Computed values

Calculations on Si7C (space group P-43m) (+3% uniaxial strain along [001], other dimensions held) with DFT-PBE yield a mean nearest-neighbour distance of 2.165 Å, a shortest center-to-vertex distance in the Si coordination polyhedron of 2.047 Å and a longest Si bond length in the first coordination shell of 2.363 Å.